Simulation summary

We ran DFT-r2SCAN on CrMnCoGa in #216 and found that its ε″ (interband, 3 eV) is 21 and its ε″ (interband, 5 eV) is 6.6. We ran DFT-r2SCAN on Cr2MnC2 in Cmcm and found that its average Bader volume of Cr is 8.8 Å³, its average Bader volume of Mn is 8.7 Å³ and its average Bader volume of C is 9.6 Å³. When FePt3 in I4/mmm is calculated with DFT-r2SCAN, the ε″ (interband, 0.5 eV) is 90, the ε″ (interband, 0.75 eV) is 66, the ε″ (interband, 1 eV) is 50, the ε″ (interband, 1.25 eV) is 42, the ε″ (interband, 1.5 eV) is 37 and the ε″ (interband, 2 eV) is 35. When CaY2In2 in #127 is calculated with DFT-r2SCAN, the n(Y 4d) per atom summed over filled states is 2.0, the normalized first moment of the occupied Y 4d projected density of states about EF is -1.44 eV, the n(In 5s) per atom summed over filled states is 1.2, the normalized first moment of the occupied In 5s projected density of states about EF is -5.61 eV, the n(In 5p) per atom summed over filled states is 2.7 and the normalized first moment of the occupied In 5p projected density of states about EF is -1.63 eV. We ran DFT-r2SCAN on Y2Ni3 in Cmce and found that its average Bader volume of Y is 15.8 Å³ and its average Bader volume of Ni is 18.3 Å³. When Sr5Ir6O18 in Im-3 is calculated with DFT-HSE06, the calculated Eg (with SOC) is 0.00 eV. We ran r2SCAN+rVV10 on CsInCl2 in C2/m and found that its DOS-weighted average of E − E_VBM over occupied Cl 3p states is -2.69 eV. When FrYCuS3 in #63 is calculated with DFT-HSE06, the calculated Eg is 0.75 eV. We ran r2SCAN+rVV10 on Cs2TeBr2F4 in #139 and found that its effective mass of electrons is 0.79 mₑ. We ran r2SCAN+rVV10 on CdPaBr6 in #12 and found that its spontaneous magnetization is 0.044 T. When BiHgBr5 in C2/c is calculated with r2SCAN+rVV10, the volume per atom is 34.4 Å3/atom. We ran r2SCAN+rVV10 shifted to the HSE06 gap on Mg2In2Te5 in P-3m1 and found that its refractive index n (λ → ∞) is 2.88, its electronic dielectric constant is 8.30, its index of refraction n for 589 nm light is 3.45, its optical birefringence (λ → ∞) is 0.333, its optical birefringence at 589 nm is 0.783 and its direct-transition absorption onset at α = 1 × 10⁴ cm⁻¹ is 1.55 eV.